{"compound": "hydroxylated wurtzite ZnO(101̄0) slab with surface densities of 3.0 terminal OH, 3.0 bridging OH and 3.0 H₂O per nm²", "system": "Mo atom (in F6Mo; bonded to 6 F, and to O of the surface) of reacted MoF6 (turned into F6MoO (with O from the slab, on Zn)), surface coverage 0.75 nm⁻²", "method": "r2SCAN ΔSCF on r2SCAN+rVV10 geometries", "remark": "its lab check passed, but had no case like this; its calibration, in a metal, may not carry over; other products may be lower; less sure, as electrons probably drifted into a level that the hole pulls down; functionals disagree widely; less sure for a transition metal in a compound", "E_B(Mo 3d5/2) (adsorbate-free surface E_vac = 0, calibrated to one experimental line) [eV]": 238.52}